Relaxed structures from a DFT study of these cases:
- a C dangling bond (backed by three C, a C on a Si site of the top layer) with As in place of the C near the interface of SiO2 on the polar faces of 4H-SiC (model 4)
- a C dangling bond (backed by three C, a C on a Si site of the top layer) near the interface of SiO2 on the polar faces of 4H-SiC (model 4)

They can include metastable forms and reference structures, such as a clean host or a free molecule. Learned potentials proposed many of the starting structures, and made any amorphous part.

A periodic cell (AsC91H7O62Si118, charge +2), relaxed in r2SCAN:
279
Lattice="11.0972 0 0 -0.4268 11.089 0 -0.2095 -0.4619 25.8273" pbc="T T T"
C 10.215 9.208 0.545
C 8.882 4.117 0.635
C 1.645 0.388 0.699
C 9.737 1.12 0.707
C 6.711 1.915 0.68
C 0.759 3.324 0.701
C -0.045 6.273 0.75
C 2.187 8.557 0.747
C 7.177 9.956 0.663
C 4.183 10.662 0.731
C 3.766 2.571 0.818
C 5.921 4.706 0.792
C 2.947 5.529 0.768
C 8.045 7.028 0.777
C 5.069 7.731 0.816
Si 6.312 0.155 1.246
Si 8.921 10.459 1.245
Si 0.349 1.607 1.332
Si 8.447 2.372 1.285
Si 2.471 3.814 1.343
Si 10.589 4.564 1.329
Si 1.675 6.787 1.291
Si 9.768 7.521 1.297
Si 0.798 9.749 1.3
Si 3.344 0.84 1.364
Si 7.628 5.303 1.36
Si 4.64 6.006 1.354
Si 6.767 8.237 1.37
Si 5.439 3.051 1.506
Si 3.842 8.976 1.506
C 6.353 0.124 3.187
C 0.365 1.593 3.225
C 8.472 2.344 3.203
C 2.491 3.808 3.247
C 10.603 4.552 3.227
C 1.664 6.786 3.208
C 9.766 7.519 3.207
C 0.798 9.721 3.205
C 8.914 10.457 3.172
C 3.357 0.842 3.257
C 5.478 3.054 3.341
C 7.624 5.29 3.252
C 4.657 6.012 3.255
C 6.778 8.253 3.255
C 3.812 8.983 3.34
Si 9.753 1.098 3.833
Si -0.05 6.283 3.839
Si 10.187 9.231 3.84
Si 7.207 9.979 3.841
Si 1.646 0.357 3.86
Si 6.784 1.827 3.879
Si 3.762 2.567 3.906
Si 0.786 3.317 3.863
Si 8.907 4.053 3.864
Si 5.928 4.79 3.906
Si 2.935 5.534 3.858
Si 8.066 7.017 3.864
Si 5.09 7.735 3.907
Si 2.08 8.491 3.877
Si 4.234 10.722 3.889
C 9.751 1.1 5.735
C 2.93 5.539 5.747
C -0.058 6.28 5.734
C 10.183 9.24 5.734
C 7.201 9.982 5.741
C 1.647 0.363 5.75
C 6.779 1.834 5.77
C 3.775 2.574 5.781
C 0.786 3.317 5.751
C 8.904 4.053 5.753
C 5.924 4.795 5.781
C 8.055 7.017 5.753
C 5.075 7.751 5.78
C 2.072 8.499 5.758
C 4.225 10.723 5.772
Si 8.057 0.604 6.401
Si 5.071 1.348 6.417
Si 2.069 2.09 6.398
Si 10.183 2.818 6.392
Si 7.207 3.557 6.408
Si 4.211 4.3 6.395
Si 1.221 5.042 6.373
Si 9.336 5.778 6.379
Si 6.351 6.517 6.405
Si 3.36 7.261 6.389
Si 0.365 8.004 6.38
Si 8.479 8.745 6.377
Si 5.503 9.482 6.403
Si 2.51 10.225 6.389
Si 10.609 10.962 6.377
C -0.061 -0.117 8.271
C 8.052 0.608 8.299
C 5.069 1.347 8.315
C 2.072 2.103 8.287
C 10.181 2.82 8.296
C 7.205 3.561 8.304
C 4.212 4.298 8.278
C 1.219 5.044 8.259
C 9.326 5.779 8.27
C 6.334 6.52 8.287
C 3.356 7.262 8.275
C 0.361 8.008 8.272
C 8.471 8.748 8.271
C 5.498 9.485 8.302
C 2.51 10.229 8.279
Si 1.651 0.381 8.897
Si 9.75 1.096 8.939
Si 6.776 1.841 8.949
Si 3.781 2.583 8.928
Si 0.785 3.335 8.921
Si 8.911 4.061 8.935
Si 5.912 4.793 8.915
Si 2.927 5.53 8.887
Si -0.064 6.273 8.886
Si 8.038 7.018 8.889
Si 5.057 7.761 8.921
Si 2.077 8.502 8.893
Si 10.174 9.254 8.891
Si 7.203 9.98 8.939
Si 4.211 10.71 8.945
C 1.66 0.388 10.764
C 9.749 1.088 10.842
C 6.784 1.838 10.843
C 3.79 2.573 10.82
C 0.784 3.339 10.813
C 8.918 4.064 10.837
C 5.91 4.784 10.794
C 2.934 5.513 10.753
C -0.056 6.269 10.757
C 8.035 7.015 10.754
C 5.056 7.758 10.812
C 2.079 8.496 10.767
C 10.18 9.256 10.766
C 7.208 9.978 10.839
C 4.216 10.696 10.849
Si 9.753 7.518 11.333
Si 0.364 1.608 11.421
Si 2.502 3.802 11.442
Si 7.609 5.297 11.421
Si 4.62 6.024 11.407
Si 1.656 6.759 11.36
Si 6.77 8.253 11.44
Si 0.799 9.754 11.364
Si 6.349 0.119 11.497
Si 3.359 0.859 11.461
Si 8.489 2.345 11.499
Si 5.487 3.065 11.473
Si 10.614 4.588 11.504
Si 3.757 8.966 11.491
Si 8.909 10.447 11.525
C 9.748 7.516 13.145
C 1.678 6.733 13.195
C 0.811 9.777 13.201
C 0.364 1.609 13.274
C 2.485 3.803 13.327
C 7.593 5.307 13.296
C 4.602 6.011 13.272
C 6.779 8.242 13.326
C 6.349 0.119 13.394
C 3.36 0.819 13.359
C 8.512 2.356 13.413
C 5.525 3.064 13.371
C 10.613 4.626 13.501
C 3.74 8.926 13.453
C 8.917 10.413 13.543
Si 8.113 7.024 13.838
Si 1.631 0.36 13.892
Si 5.881 4.813 13.917
Si 2.905 5.526 13.898
Si 5.097 7.683 13.947
Si 1.889 8.43 13.949
Si 9.8 1.098 14.015
Si 6.818 1.847 14.035
Si 0.793 3.31 13.984
Si 8.86 4.123 14.038
Si -0.006 6.486 13.951
Si 10.34 9.089 13.958
Si 4.202 10.666 13.995
Si 7.141 9.93 14.085
As 3.786 2.567 14.274
C 0.372 8.012 15.173
O 8.443 6.983 15.444
O 1.469 0.434 15.531
O 5.682 4.921 15.536
O 2.818 5.498 15.522
O 10.045 1.196 15.644
O 0.838 3.025 15.616
O 5.372 7.503 15.558
O 4.249 10.6 15.628
O 6.978 1.901 15.655
O 8.589 4.355 15.653
O 6.776 9.853 15.705
Si 0.451 1.537 16.202
H 0.367 8.061 16.254
Si 8.46 5.751 16.512
Si 5.616 6.217 16.54
Si 5.456 10.184 16.643
Si 2.898 5.512 17.142
Si 6.735 1.84 17.256
O 7.053 6.038 17.318
O 9.798 5.735 17.395
O 1.444 6.114 17.548
O 4.31 6.274 17.497
O 6.231 0.353 17.577
O 5.544 2.875 17.571
O 0.562 1.465 17.781
O 4.891 9.161 17.781
O 3.197 4.107 17.884
O 8.028 2.007 18.226
Si -0.025 6.213 18.252
Si 4.47 3.426 18.643
O -0.367 7.767 18.58
O 10.492 10.387 19.151
Si 0.237 0.878 19.251
Si 4.579 9.604 19.328
O 3.927 -0.285 19.447
O 3.76 2.268 19.468
O 0.042 5.235 19.559
Si -0.021 8.956 19.624
O 5.381 4.314 19.672
O 10.124 1.79 19.836
Si 8.505 1.976 19.794
O 1.582 8.999 19.754
O 5.952 10.008 20.019
O 1.591 0.936 20.133
Si 3.21 0.957 20.183
O 2.248 6.461 20.24
O 4.03 8.354 20.207
O 7.917 3.387 20.383
Si 2.525 8.016 20.627
O 7.96 0.768 20.744
Si 6.432 3.89 20.846
Si 1.083 5.444 20.762
O 8.252 9.274 20.936
O 10.582 8.487 21.098
Si 7.07 10.352 21.087
O 1.814 4.145 21.406
O 5.807 2.595 21.584
O 8.571 6.745 21.715
O 3.655 1.068 21.752
Si 9.151 8.254 21.789
O 6.531 5.136 21.873
O 0.39 6.162 22.041
O 2.139 8.21 22.208
Si 4.574 2.154 22.505
O 6.558 10.078 22.609
Si 7.484 6.102 22.734
Si 2.455 4.368 22.896
O 3.793 3.5 22.959
Si 1.389 7.014 23.023
O 2.619 5.949 23.305
O 6.638 7.373 23.38
O 9.18 8.551 23.403
Si 6.253 8.94 23.718
O 5.203 1.531 23.88
O 8.231 5.177 23.887
O 7.657 2.543 24.044
O 4.646 9.022 23.953
O 2.971 -0.345 24.135
O 0.99 1.43 24.101
O 10.123 3.259 24.086
O 1.486 3.928 24.093
O -0.021 10.055 24.069
O 0.338 7.46 24.181
Si 10.376 8.67 24.494
Si 8.652 3.734 24.557
Si 1.471 0.002 24.66
Si 0.475 2.848 24.673
Si 6.27 2.27 24.841
Si 3.47 9.627 24.858
O 7.04 9.468 25.05
O 5.744 3.835 25.213
O 2.451 8.331 25.201
H 9.535 0.668 25.433
H 2.772 5.078 25.504
H -0.256 5.795 25.481
H 7.798 6.563 25.513
H 4.8 7.276 25.55
H 3.624 2.121 25.551

A periodic cell (AsC91H7O62Si118, charge +1, net moment 1 μB), relaxed in r2SCAN:
279
Lattice="11.0972 0 0 -0.4268 11.089 0 -0.2095 -0.4619 25.8273" pbc="T T T"
C 8.884 4.119 0.642
C 10.212 9.212 0.554
C 1.644 0.391 0.708
C 9.737 1.121 0.716
C 6.712 1.915 0.686
C 0.761 3.327 0.71
C 7.175 9.961 0.681
C 4.179 10.664 0.74
C 3.768 2.573 0.828
C 5.921 4.714 0.808
C 2.946 5.532 0.777
C -0.044 6.277 0.76
C 8.045 7.03 0.787
C 5.07 7.734 0.824
C 2.182 8.559 0.763
Si 6.315 0.15 1.25
Si 0.35 1.606 1.339
Si 8.45 2.37 1.292
Si 10.593 4.567 1.337
Si 1.679 6.786 1.3
Si 9.769 7.518 1.304
Si 0.803 9.746 1.306
Si 8.919 10.457 1.252
Si 3.348 0.84 1.371
Si 2.478 3.815 1.351
Si 7.628 5.302 1.367
Si 4.644 6.004 1.358
Si 6.77 8.236 1.377
Si 5.445 3.054 1.512
Si 3.841 8.97 1.509
C 6.35 0.128 3.195
C 0.364 1.598 3.233
C 8.471 2.349 3.211
C 10.603 4.556 3.235
C 1.663 6.789 3.219
C 9.765 7.523 3.216
C 0.796 9.725 3.214
C 8.912 10.461 3.181
C 3.355 0.846 3.265
C 5.477 3.059 3.349
C 2.491 3.812 3.255
C 7.625 5.293 3.261
C 4.656 6.016 3.264
C 6.777 8.256 3.264
C 3.811 8.986 3.347
Si 9.751 1.103 3.833
Si -0.052 6.29 3.841
Si 10.184 9.238 3.842
Si 7.203 9.985 3.84
Si 1.643 0.362 3.86
Si 6.78 1.832 3.879
Si 3.76 2.573 3.905
Si 0.784 3.324 3.863
Si 8.904 4.061 3.867
Si 5.925 4.797 3.905
Si 2.933 5.541 3.859
Si 8.062 7.024 3.866
Si 5.086 7.742 3.908
Si 2.076 8.498 3.876
Si 4.23 10.726 3.889
C 9.752 1.103 5.741
C -0.057 6.283 5.74
C 10.184 9.243 5.741
C 7.201 9.985 5.746
C 1.646 0.366 5.756
C 6.779 1.837 5.776
C 3.776 2.577 5.787
C 0.787 3.32 5.756
C 8.906 4.056 5.761
C 5.925 4.798 5.786
C 2.931 5.542 5.754
C 8.056 7.019 5.76
C 5.075 7.754 5.786
C 2.072 8.502 5.764
C 4.224 10.725 5.777
Si 8.056 0.609 6.396
Si 5.07 1.352 6.41
Si 2.067 2.095 6.392
Si 10.181 2.824 6.388
Si 7.206 3.563 6.403
Si 4.21 4.307 6.388
Si 1.219 5.048 6.369
Si 9.334 5.783 6.378
Si 6.349 6.523 6.401
Si 3.358 7.266 6.385
Si 0.363 8.009 6.378
Si 8.477 8.75 6.375
Si 5.501 9.487 6.398
Si 2.508 10.229 6.385
Si 10.607 10.967 6.375
C -0.06 -0.115 8.276
C 8.054 0.61 8.303
C 5.072 1.349 8.318
C 2.073 2.104 8.291
C 10.182 2.822 8.301
C 7.206 3.563 8.308
C 4.214 4.302 8.281
C 1.22 5.047 8.263
C 9.328 5.782 8.276
C 6.337 6.523 8.292
C 3.357 7.266 8.28
C 0.363 8.01 8.278
C 8.472 8.75 8.275
C 5.499 9.487 8.306
C 2.51 10.231 8.284
Si 1.652 0.379 8.886
Si 9.754 1.096 8.932
Si 6.782 1.842 8.934
Si 3.785 2.583 8.905
Si 0.787 3.336 8.908
Si 8.915 4.062 8.927
Si 5.918 4.795 8.902
Si 2.93 5.533 8.875
Si -0.06 6.273 8.881
Si 8.043 7.019 8.885
Si 5.06 7.762 8.914
Si 2.079 8.502 8.887
Si 10.177 9.252 8.886
Si 7.208 9.979 8.931
Si 4.215 10.708 8.93
C 1.656 0.39 10.768
C 9.749 1.092 10.845
C 6.786 1.841 10.845
C 3.79 2.578 10.817
C 0.782 3.343 10.818
C 8.918 4.068 10.84
C 5.912 4.792 10.798
C 2.933 5.523 10.754
C -0.057 6.274 10.761
C 8.036 7.019 10.757
C 5.057 7.762 10.814
C 2.079 8.5 10.771
C 10.179 9.258 10.769
C 7.208 9.981 10.841
C 4.216 10.699 10.852
Si 9.756 7.518 11.328
Si 3.359 0.852 11.413
Si 0.363 1.607 11.413
Si 5.499 3.069 11.423
Si 2.5 3.811 11.394
Si 7.618 5.301 11.413
Si 4.625 6.03 11.396
Si 1.655 6.763 11.353
Si 6.775 8.253 11.431
Si 0.799 9.748 11.357
Si 6.357 0.116 11.486
Si 8.496 2.347 11.489
Si 10.614 4.593 11.493
Si 3.759 8.963 11.481
Si 8.912 10.447 11.513
C 9.748 7.518 13.146
C 1.675 6.738 13.197
C 0.812 9.779 13.201
C 0.361 1.614 13.276
C 2.471 3.821 13.323
C 7.594 5.309 13.297
C 4.603 6.018 13.271
C 6.78 8.245 13.326
C 6.351 0.12 13.393
C 3.354 0.809 13.364
C 8.511 2.359 13.414
C 5.538 3.072 13.374
C 10.614 4.629 13.507
C 3.74 8.931 13.459
C 8.919 10.416 13.55
Si 8.112 7.033 13.832
Si 1.603 0.358 13.889
Si 5.884 4.843 13.913
Si 2.906 5.559 13.895
Si -0.012 6.494 13.949
Si 5.098 7.695 13.939
Si 1.884 8.438 13.948
Si 9.793 1.102 14.01
Si 6.833 1.834 14.033
As 3.782 2.578 14.021
Si 0.768 3.311 13.985
Si 8.857 4.13 14.033
Si 10.33 9.097 13.953
Si 4.218 10.657 13.995
Si 7.144 9.931 14.077
C 0.366 8.021 15.173
O 8.437 6.986 15.444
O 1.473 0.438 15.532
O 5.672 4.918 15.535
O 2.819 5.482 15.519
O 10.046 1.209 15.644
O 0.859 3.023 15.617
O 5.367 7.503 15.555
O 4.254 10.626 15.632
O 6.972 1.901 15.654
O 8.587 4.356 15.654
O 6.772 9.851 15.702
Si 0.452 1.539 16.202
H 0.358 8.071 16.254
Si 8.457 5.754 16.508
Si 5.611 6.219 16.536
Si 5.46 10.186 16.642
Si 2.894 5.512 17.139
Si 6.734 1.838 17.256
O 7.047 6.037 17.315
O 9.791 5.738 17.399
O 1.439 6.107 17.542
O 4.304 6.277 17.493
O 6.249 0.347 17.583
O 5.519 2.854 17.552
O 0.565 1.467 17.781
O 4.882 9.167 17.778
O 3.2 4.104 17.873
O 8.021 2.026 18.227
Si -0.028 6.214 18.254
Si 4.469 3.422 18.642
O -0.363 7.77 18.575
O 10.494 10.387 19.144
Si 0.238 0.876 19.251
Si 4.581 9.604 19.331
O 3.937 -0.277 19.456
O 3.748 2.272 19.466
O 0.04 5.239 19.562
Si -0.021 8.956 19.625
O 5.396 4.306 19.655
O 10.12 1.785 19.831
Si 8.501 1.977 19.797
O 1.583 9.005 19.752
O 5.963 9.989 20.014
O 1.592 0.932 20.133
Si 3.212 0.96 20.194
O 2.242 6.466 20.232
O 4.025 8.353 20.202
O 7.923 3.388 20.389
Si 2.521 8.018 20.63
O 7.947 0.766 20.733
Si 6.436 3.893 20.849
Si 1.08 5.451 20.77
O 8.265 9.285 20.94
O 10.581 8.485 21.094
Si 7.07 10.346 21.093
O 1.812 4.151 21.406
O 5.802 2.597 21.575
O 8.569 6.751 21.716
O 3.657 1.077 21.756
Si 9.155 8.258 21.801
O 6.531 5.146 21.863
O 0.391 6.173 22.044
O 2.136 8.212 22.207
Si 4.579 2.161 22.515
O 6.555 10.076 22.608
Si 7.482 6.107 22.741
O 3.796 3.512 22.947
Si 2.452 4.37 22.902
Si 1.389 7.022 23.037
O 2.617 5.952 23.3
O 6.631 7.378 23.371
O 9.186 8.556 23.407
Si 6.247 8.945 23.734
O 5.212 1.54 23.88
O 8.23 5.175 23.882
O 4.64 9.034 23.948
O 7.658 2.548 24.046
O 2.969 -0.341 24.142
O 0.987 1.431 24.107
O 10.125 3.266 24.09
O 1.484 3.924 24.091
O -0.02 10.057 24.073
O 0.332 7.465 24.183
Si 10.374 8.678 24.514
Si 8.653 3.735 24.572
Si 1.47 0.005 24.676
Si 0.474 2.848 24.689
Si 6.275 2.276 24.858
Si 3.466 9.628 24.872
O 7.042 9.461 25.054
O 5.742 3.835 25.217
O 2.454 8.329 25.201
H 9.535 0.67 25.443
H 2.773 5.08 25.514
H -0.257 5.798 25.493
H 7.797 6.568 25.523
H 3.624 2.123 25.561
H 4.801 7.279 25.558

A periodic cell (AsC91H7O62Si118, charge -1, net moment 1 μB), relaxed in r2SCAN:
279
Lattice="11.0972 0 0 -0.4268 11.089 0 -0.2095 -0.4619 25.8273" pbc="T T T"
C 8.887 4.116 0.644
C 10.217 9.21 0.553
C 1.649 0.389 0.709
C 9.741 1.119 0.717
C 6.714 1.913 0.684
C 0.765 3.325 0.71
C 7.179 9.959 0.685
C 4.183 10.661 0.74
C 3.771 2.57 0.828
C 5.923 4.711 0.809
C 2.949 5.529 0.776
C -0.04 6.275 0.759
C 8.049 7.027 0.788
C 5.073 7.732 0.824
C 2.185 8.556 0.764
Si 6.318 0.148 1.258
Si 0.354 1.604 1.346
Si 8.453 2.367 1.299
Si 10.597 4.565 1.343
Si 1.683 6.783 1.306
Si 9.773 7.516 1.31
Si 0.808 9.743 1.313
Si 8.923 10.454 1.259
Si 3.352 0.838 1.378
Si 2.482 3.813 1.358
Si 7.63 5.3 1.373
Si 4.647 6.002 1.364
Si 6.773 8.234 1.383
Si 5.447 3.052 1.517
Si 3.845 8.967 1.515
C 6.353 0.125 3.194
C 0.367 1.595 3.233
C 8.474 2.346 3.21
C 10.607 4.554 3.235
C 1.667 6.787 3.219
C 9.769 7.521 3.215
C 0.8 9.723 3.214
C 8.916 10.458 3.18
C 3.358 0.844 3.265
C 5.479 3.056 3.348
C 2.494 3.81 3.255
C 7.628 5.29 3.261
C 4.659 6.014 3.263
C 6.779 8.253 3.264
C 3.813 8.984 3.346
Si 9.754 1.101 3.843
Si 7.206 9.982 3.849
Si 1.646 0.36 3.872
Si 6.783 1.829 3.889
Si 3.762 2.571 3.916
Si 0.787 3.321 3.875
Si 8.907 4.058 3.876
Si 5.927 4.794 3.914
Si 2.936 5.539 3.87
Si -0.048 6.288 3.851
Si 8.066 7.021 3.874
Si 5.088 7.74 3.917
Si 2.079 8.495 3.887
Si 10.188 9.236 3.852
Si 4.232 10.724 3.9
C 9.755 1.1 5.739
C -0.053 6.281 5.74
C 10.188 9.24 5.74
C 7.204 9.982 5.743
C 1.649 0.363 5.756
C 6.782 1.834 5.773
C 3.777 2.576 5.786
C 0.791 3.317 5.757
C 8.909 4.053 5.759
C 5.926 4.795 5.784
C 2.933 5.54 5.754
C 8.06 7.017 5.756
C 5.077 7.751 5.784
C 2.075 8.5 5.763
C 4.226 10.723 5.777
Si 8.059 0.607 6.406
Si 5.072 1.352 6.422
Si 2.07 2.09 6.41
Si 10.185 2.821 6.4
Si 7.208 3.561 6.413
Si 4.21 4.304 6.404
Si 1.223 5.044 6.384
Si 9.339 5.781 6.388
Si 6.352 6.519 6.408
Si 3.359 7.263 6.4
Si 0.368 8.006 6.392
Si 8.481 8.748 6.385
Si 5.503 9.485 6.408
Si 2.51 10.225 6.401
Si 10.611 10.964 6.388
C -0.057 -0.118 8.276
C 8.056 0.609 8.299
C 5.073 1.351 8.311
C 2.075 2.097 8.296
C 10.185 2.819 8.298
C 7.208 3.562 8.304
C 4.212 4.3 8.285
C 1.223 5.042 8.265
C 9.334 5.779 8.274
C 6.34 6.518 8.281
C 3.356 7.263 8.281
C 0.367 8.008 8.28
C 8.477 8.748 8.273
C 5.501 9.485 8.299
C 2.511 10.227 8.286
Si 1.656 0.371 8.915
Si 9.757 1.094 8.944
Si 6.782 1.84 8.948
Si 3.787 2.581 8.934
Si 0.791 3.33 8.928
Si 8.917 4.059 8.935
Si 5.917 4.792 8.917
Si 2.929 5.532 8.903
Si -0.052 6.271 8.898
Si 8.044 7.015 8.889
Si 5.064 7.756 8.918
Si 2.081 8.499 8.916
Si 10.184 9.251 8.905
Si 7.209 9.977 8.938
Si 4.217 10.711 8.944
C 8.035 7.014 10.745
C 1.658 0.377 10.782
C 9.752 1.089 10.842
C 6.787 1.841 10.838
C 3.79 2.576 10.821
C 0.785 3.337 10.817
C 8.92 4.065 10.831
C 5.91 4.786 10.792
C 2.927 5.524 10.768
C -0.048 6.272 10.764
C 5.063 7.752 10.792
C 2.086 8.5 10.785
C 10.187 9.256 10.774
C 7.209 9.979 10.832
C 4.219 10.708 10.829
Si 9.758 7.513 11.324
Si 0.371 1.6 11.426
Si 2.505 3.803 11.443
Si 7.614 5.295 11.41
Si 4.623 6.027 11.401
Si 1.66 6.774 11.407
Si 6.772 8.25 11.426
Si 0.81 9.735 11.413
Si 6.353 0.116 11.484
Si 3.364 0.853 11.456
Si 8.494 2.344 11.49
Si 5.491 3.064 11.464
Si 10.618 4.588 11.502
Si 3.785 8.971 11.489
Si 8.913 10.443 11.522
C 9.738 7.51 13.123
C 0.366 1.608 13.282
C 2.481 3.806 13.328
C 7.592 5.306 13.285
C 4.604 6.018 13.269
C 1.671 6.747 13.251
C 6.79 8.243 13.312
C 0.808 9.762 13.259
C 6.356 0.135 13.385
C 3.362 0.816 13.352
C 8.512 2.359 13.41
C 5.524 3.069 13.365
C 3.812 8.948 13.373
C 10.606 4.621 13.484
C 8.907 10.419 13.525
Si 8.11 7.03 13.81
Si 1.634 0.349 13.894
Si 5.876 4.822 13.893
Si 2.896 5.539 13.89
Si 5.093 7.711 13.907
Si 9.795 1.095 13.995
Si 6.816 1.856 14.01
Si 0.782 3.321 13.967
Si 8.861 4.129 14.014
Si -0.034 6.499 13.971
Si 10.309 9.075 13.979
Si 4.207 10.654 13.95
Si 1.892 8.435 14.143
Si 7.141 9.94 14.051
As 3.781 2.564 14.258
C 0.184 7.965 15.209
O 8.375 6.986 15.432
O 1.488 0.47 15.543
O 5.695 4.93 15.524
O 2.836 5.44 15.525
O 5.361 7.523 15.538
O 10.038 1.189 15.638
O 6.971 1.916 15.647
O 0.809 3.052 15.615
O 8.602 4.361 15.645
O 4.255 10.605 15.599
O 6.787 9.866 15.692
Si 0.443 1.554 16.174
H 0.243 8.04 16.284
Si 8.443 5.759 16.486
Si 5.617 6.236 16.505
Si 5.455 10.188 16.6
Si 2.905 5.523 17.125
Si 6.727 1.838 17.234
O 7.041 6.039 17.319
O 9.767 5.753 17.41
O 1.447 6.124 17.545
O 4.318 6.282 17.485
O 6.214 0.355 17.562
O 5.554 2.887 17.588
O 0.542 1.487 17.768
O 4.898 9.173 17.768
O 3.194 4.134 17.92
O 8.017 1.991 18.227
Si -0.03 6.22 18.224
Si 4.477 3.448 18.643
O -0.368 7.766 18.607
Si 0.239 0.891 19.228
O 10.499 10.396 19.152
Si 4.586 9.619 19.303
O 3.931 -0.272 19.447
O 3.776 2.285 19.477
O 0.052 5.243 19.543
Si -0.018 8.964 19.627
O 5.386 4.329 19.686
O 10.121 1.786 19.838
Si 8.5 1.968 19.785
O 1.585 9.012 19.759
O 5.952 10.015 20.018
O 1.596 0.953 20.115
Si 3.216 0.972 20.177
O 2.264 6.471 20.235
O 4.035 8.371 20.192
O 7.92 3.381 20.383
Si 2.535 8.027 20.619
Si 1.09 5.459 20.744
O 7.962 0.766 20.752
Si 6.44 3.894 20.848
O 8.247 9.271 20.94
O -0.512 8.519 21.111
Si 7.066 10.35 21.091
O 1.81 4.157 21.398
O 5.81 2.603 21.59
O 3.656 1.079 21.749
O 8.59 6.752 21.73
Si 9.159 8.267 21.803
O 6.553 5.141 21.873
O 0.398 6.183 22.021
O 2.151 8.216 22.202
Si 4.576 2.162 22.511
O 6.557 10.076 22.612
Si 7.499 6.106 22.747
O 3.787 3.51 22.946
Si 2.445 4.372 22.893
Si 1.391 7.027 23.02
O 2.613 5.952 23.296
O 6.641 7.376 23.373
O 9.184 8.569 23.411
Si 6.252 8.944 23.736
O 5.206 1.543 23.88
O 8.245 5.174 23.89
O 7.656 2.548 24.047
O 4.644 9.028 23.95
O 2.974 -0.346 24.142
O 1.002 1.432 24.109
O 10.124 3.248 24.092
O 1.473 3.928 24.08
O -0.015 10.061 24.075
O 0.332 7.468 24.166
Si 10.377 8.681 24.515
Si 8.656 3.729 24.579
Si 1.478 0.003 24.682
Si 0.477 2.845 24.692
Si 6.272 2.275 24.859
Si 3.47 9.623 24.877
O 7.043 9.461 25.056
O 5.744 3.836 25.216
O 2.454 8.328 25.2
H 9.538 0.667 25.444
H 2.775 5.076 25.513
H -0.253 5.796 25.491
H 7.8 6.566 25.525
H 3.626 2.12 25.561
H 4.805 7.276 25.559
